Computed values

[r2SCAN+SOC] MgRh₄TiZn₂ (space group I4̄m2) (remark: doubtful: it includes the strain energy of another functional's geometry): configurational energy relative to the ordered P4/mmm structure containing 100% unlike pairs = 12.63 meV/atom
[DFT-HSE06] GeRh₄TiZn₂ (space group P4/mmm), P4/mmm order with 67% unlike pairs (remark: doubtful: it includes the strain energy of another functional's geometry): configurational energy relative to the ordered P4/mmm structure containing 100% unlike pairs = 14.21 meV/atom
[OFR2] MgMnRu4Ga2 (space group Immm) (remark: doubtful: it includes the strain energy of another functional's geometry): configurational energy relative to the ordered P4/mmm structure containing 100% unlike pairs = -1.372 meV/atom